compound; symmetry; system; method; remark; ionization energy [eV]
BaCuBiSe3; P21/m; (010) surface, 10.4 Å film; r²SCAN; -; 4.2
rhombohedral Sc₂CSe; R3m; (11-20) surface, slab thickness = 5.6 Å; HSE; -; 4.1
rhombohedral InCrO₃; R-3; (10-11) surface, slab thickness = 8.6 Å; HISS; -; 6.1
orthorhombic Na₂PtS₂; Cmc2₁; (100) surface, slab thickness = 3.6 Å; HSE; -; 4.6
SrV3O8; C2/m; (100) surface, 8.6 Å film; SOGGA; -; 5.1
Sn2Ge3Se4Te; Cm; (010) surface, 8.2 Å film; r²SCAN; -; 4.8
tetragonal Ba₂HfSe₄; I4/mmm; (100) surface, slab thickness = 12.8 Å; GGA-PBEsol; -; 4.5
trigonal Ga₅AlN₃As₃; P31m; (10-10) surface, slab thickness = 10.7 Å; HSE; -; 4.8
SnI₂O₆F₂; -; 2D sheet; HSE; -; 8.3
InGaSeTe; -; 2D sheet; LDA; doubtful; 5.6
Nb3TeCl7; P-3m1; sheet, 2 layers; r2SCAN+D3(BJ); -; 5.4
monoclinic Pb₂HgS₃; C2/m; (100) surface, slab thickness = 6.0 Å; SCAN+rVV10; -; 4.7
InSb5Se4Te5; -; sheet; optB88-vdW; doubtful; 5.2
tetragonal Y₂Ge₃N₄O₃; P-42₁m; (100) surface, slab thickness = 11.7 Å; OFR2; -; 5.2
caesium bromide; -; (10-10) surface slab, ~13 Å thick; HSEsol; -; 5.5
rhombohedral CdAt₂; R-3m; 2D sheet, 2 layers thick; rVV10; -; 5.8
WMo2Se4Te2; Cm; sheet, 1 layer; HSE06+D3(BJ); doubtful; 5.8
ordered Cd₀.₈Zn₀.₂S; -; (010) surface slab, ≈10-Å-thick layer, film plane {110} in the underlying cubic frame; LDA; -; 6.1
tetragonal Rb₂PdH₄; P4₂/mnm; (100) surface, slab thickness = 8.7 Å; AM05; -; 4.1
CaV3O8; C2/m; (110) surface, 9.3 Å film; HSE; -; 6.7
AgBi2O3F; P21/m; (010) surface, 3.5 Å film; GGA-PBEsol; -; 5.0
monoclinic Sn₂PtS₆; C2/m; 2D sheet, 1L nanosheet; r2SCAN+D3(BJ); -; 6.6
rhombohedral BaGdO₃; R-3c; (10-10) surface, slab thickness = 5.3 Å; r²SCAN; -; 4.8
tetragonal BaCaPb; P4/nmm; (101) surface, slab thickness = 4.4 Å; GGA-PBEsol; -; 2.4